Crystal  Space group  Functional  Remark  Result
orthorhombic CsTlTiO$_{3}$  Cmcm, #63  r²SCAN shifted to the HSE06 gap  -  refractive index at long wavelengths 2.00; electronic permittivity 4.01; refractive index at 589 nm 2.06; birefringence at long wavelengths 0.034; birefringence at 589 nm 0.036; Abbe number 24
trigonal Ba$_{3}$CeSn$_{2}$O$_{9}$  P$\bar{3}$m1, #164  r2SCAN  -  electrons per atom (filled shells, Ba 5p) 5.9; band centre from the valence band top (filled shells, Ba 5p) -10.64 eV; electrons per atom (filled shells, Ce 5d) 1.6; band centre from the valence band top (filled shells, Ce 5d) -2.46 eV; electrons per atom (filled shells, Ce 4f) 0.9; band centre from the valence band top (filled shells, Ce 4f) -1.15 eV
La2ScTiO6  P21/c  HSE06  -  computed band gap 2.1 eV
CdGeAsP  I212121  r2SCAN  -  electron mass (along c) 0.059 m_e; electron mass (along a) 0.069 m_e; electron mass (along b) 0.076 m_e
Y5ZrAs6  C2/m  r2SCAN  -  energy of formation -1.7 eV per atom
CaFe2I8  C2/m  r²SCAN+U+rVV10  -  mean Bader charge (Ca) 1.52 e; mean Bader charge (Fe) 1.14 e; mean Bader charge (I) -0.47 e
tetragonal Ti$_{4}$PdIn  P4/mmm, #123  r2SCAN  -  electrons per atom (filled shells, Ti 3d) 2.9; band centre from the Fermi level (filled shells, Ti 3d) -1.48 eV; electrons per atom (filled shells, Pd 4d) 9.2; band centre from the Fermi level (filled shells, Pd 4d) -4.07 eV; electrons per atom (filled shells, In 5s) 1.1; band centre from the Fermi level (filled shells, In 5s) -6.33 eV
cubic MnPa$_{6}$Br$_{15}$  Im$\bar{3}$m, #229  r²SCAN+U+rVV10  -  site moments (Mn) -1.13 μB; site moments (Pa) 0.84 μB
hexagonal NiTa$_{4}$S$_{8}$  P6$_{3}$/mmc, #194  r2SCAN  -  net moment 0.1 μB per atom
cubic Cr$_{3}$S$_{4}$  Fd$\bar{3}$m, #227  r2SCAN  -  interband ε2 (0.5 eV) 11; interband ε2 (0.75 eV) 2.8; interband ε2 (1 eV) 1.4; interband ε2 (1.25 eV) 3.8; interband ε2 (1.5 eV) 9.4; interband ε2 (2 eV) 8.0
orthorhombic Ir$_{8}$PdZnB$_{6}$  Pmmm, #47  r2SCAN  -  electrons per atom (filled shells, B 2p) 2.5; band centre from the Fermi level (filled shells, B 2p) -5.41 eV
hexagonal CaAgTl  P$\bar{6}$m2, #187  r2SCAN  -  unscreened plasma energy of free electrons 5.23 eV; least unscreened plasma energy over polarisations 4.76 eV; lowest plasmon 1.90 eV; width of clear window above plasmon 0.00 eV; plasmonic quality −ε1/ε2 at 633 nm 0.77; sunlight absorbed by an opaque piece 34 %
tetragonal Ba$_{2}$Ag$_{3}$In$_{4}$Ge  P$\bar{4}$m2, #115  r2SCAN  -  states at the Fermi level per eV per atom of its element (Ba 5d) 0.68; states at the Fermi level per eV per atom of its element (Ag 4d) 0.068; states at the Fermi level per eV per atom of its element (In 5s) 0.067; states at the Fermi level per eV per atom of its element (In 5p) 0.63; states at the Fermi level per eV per atom of its element (Ge 4s) 0.087; states at the Fermi level per eV per atom of its element (Ge 4p) 0.43
cubic HfNbMn$_{4}$  F$\bar{4}$3m, #216  r2SCAN  -  electrons per atom (filled shells, Hf 5d) 3.2; band centre from the Fermi level (filled shells, Hf 5d) -2.10 eV; electrons per atom (filled shells, Nb 4d) 4.5; band centre from the Fermi level (filled shells, Nb 4d) -1.87 eV; electrons per atom (filled shells, Mn 3d) 5.7; band centre from the Fermi level (filled shells, Mn 3d) -2.89 eV
tetragonal Nb$_{6}$MoZn  I4/mmm, #139  r2SCAN  -  permittivity at 633 nm (ε1) -17; permittivity at 633 nm (ε2) 34
Sr2NiGe2  C2/m  r2SCAN  -  interband ε2 (0.5 eV) 33; interband ε2 (0.75 eV) 16; interband ε2 (1 eV) 14; interband ε2 (1.25 eV) 13; interband ε2 (1.5 eV) 11; interband ε2 (2 eV) 12
monoclinic C$_{7}$H$_{8}$N$_{2}$S  P2$_{1}$/c, #14  r²SCAN+rVV10  -  nearest neighbours (H–N) 1.01 Å; nearest neighbours (C–H) 1.08 Å; nearest neighbours (C–N) 1.33 Å; nearest neighbours (C–C) 1.39 Å; nearest neighbours (C–S) 1.70 Å
V5Cr4Ru  P4/mmm  r2SCAN  metallic, and in good metals electrons carry most of the heat  bulk over shear modulus 1.96; longitudinal sound speed 5.92 km/s; transverse sound speed 3.26 km/s; mean sound speed 3.64 km/s; Debye temperature 463 K; minimum lattice thermal conductivity 1.3 W/(m K)
triclinic C$_{34}$H$_{24}$N$_{6}$O$_{10}$Zn$_{2}$  P$\bar{1}$, #2  r²SCAN+rVV10  -  elastic constant (C24) 8.9 GPa; elastic constant (C25) -0.6 GPa; elastic constant (C26) -0.4 GPa; elastic constant (C34) 17.4 GPa; elastic constant (C35) -2.8 GPa; elastic constant (C36) -3.8 GPa
monoclinic ordered Rb$_{0.5}$Na$_{0.5}$ZnBr$_{3}$  C2/c, #15  r²SCAN+rVV10  -  electron mass (at 2° from a) 0.37 m_e; electron mass (at 2° from the normal to the ab plane) 0.42 m_e; electron mass (along b) 0.50 m_e
tetragonal PrCoIn$_{5}$  P4/mmm, #123  r2SCAN  -  energy of formation -0.3 eV per atom
Ti2FeAl  P4/mmm  r2SCAN  -  permittivity at 633 nm (ε1) 8.1; permittivity at 633 nm (ε2) 23
tetragonal Ba$_{2}$AgAu$_{3}$Sn$_{4}$  P$\bar{4}$m2, #115  r2SCAN  -  absorption of a small sphere in water (400 to 700 nm) 21 μm²/μm³; absorption of a small sphere in water (700 to 1350 nm) 7.2 μm²/μm³
triclinic GdWO$_{4}$Br  P$\bar{1}$, #2  r2SCAN  -  volume 18 Å³ per atom